Pt2Si/AlGaN2(0001) | r²SCAN with HSE06 band edges (remark: this method failed its lab check) | n-SBH: 1.55 eV | p-SBH: 2.63 eV
largely disordered LuMo on a-Al2O3, interfacial oxygen 7 nm⁻² | DFT (r2SCAN) (remark: a learned potential made the glass) | separated-electrode WF: 3.323 eV
TiSb2/ZnO(10-10) | r²SCAN with HSE06 band edges (remark: this method failed its lab check) | n-SBH: -0.47 eV | p-SBH: 2.97 eV
tetragonal CdAs2(100)/hexagonal BN(0001) | r²SCAN+rVV10 with HSE06 band edges | valence band discontinuity ΔEv (positive if higher in the film): 2.65 eV | conduction band discontinuity ΔEc (positive if higher in the film): -1.96 eV
cubic AgSbF6(100) with an orthorhombic TiSi(210) overlayer | r²SCAN+rVV10 | shortest film–substrate distance: 2.13 Å | dipole potential step across the interface: -0.71 eV
GaN/In0.125Al0.4375Ga0.4375N heterojunction on GaN(0001) | HSE06 with spin–orbit coupling (remark: this method failed a lab check: barrier for holes) | valence band discontinuity ΔEv (positive if higher in the first layer): 0.212 eV
Fe(110)–single-layer h-BN interface | r²SCAN+rVV10 | unrelaxed work of separation W_sep: 1.210 J m⁻² | equilibrium interlayer distance deq: 2.156 Å | WF of the contact: 5.020 eV | sheet-induced vacuum level shift: -1.391 eV
ZrSi/Si(001), with interfacial Pt | r²SCAN with HSE06 band edges (remark: this method failed its lab check) | n-SBH: 0.61 eV | p-SBH: 0.51 eV
KTaO3/YSc0.5Lu0.5O3 heterojunction on KTaO3(001) | a dielectric-dependent hybrid with spin–orbit coupling | valence band discontinuity ΔEv (positive if higher in the first layer): -0.280 eV | calculated bandgap of the first layer: 3.775 eV | calculated bandgap of the second layer: 6.729 eV
Ag/β-Ga2O3(010) | DFT (r2SCAN) | interface energy per unit area: 1.87 J m⁻²
P-3m1 BaMg2P2(0001) on Fm-3m CeO2(111) | r²SCAN+rVV10 | work of interfacial separation: 0.90 J m⁻² | shortest film–substrate distance: 2.02 Å | dipole potential step across the interface: -0.15 eV
Tl/InP(001) | r²SCAN with HSE06 band edges (remark: this method failed a lab check: a barrier's change between two contacts on one III–V crystal; this method failed a lab check: a barrier's change between two nitrides or other such compounds on Si or Ge) | n-SBH: 0.64 eV | p-SBH: 0.70 eV